Calculated properties

1. BaMgAsBr [P4/nmm], (110) biaxial strain, ε = -2%: DD-r²SCANH+SOC calculated Eg 2.25 eV
2. TaPdTe3S [P3m1]: r²SCAN+D3(BJ) V/N 24.5 Å^3/atom
3. cubic magnesium peroxide, (001) biaxial strain, ε = -1.5%: r²SCAN calculated density 3.381 g cm⁻³, mean nearest-neighbour distance 1.673 Å, d_min(Mg–first shell) 2.051 Å, longest Mg bond length in the first coordination shell 2.085 Å, ε⊥ (normal to the (001) plane) 0.922 % [measured: unstrained MgO2 (Pa-3): density = 3.3 g/cm³]
4. LiRhTe2 [P-3m1]: r²SCAN+rVV10 (remark: doubtful: it includes the strain energy of another functional's geometry) E_form -0.70 eV/atom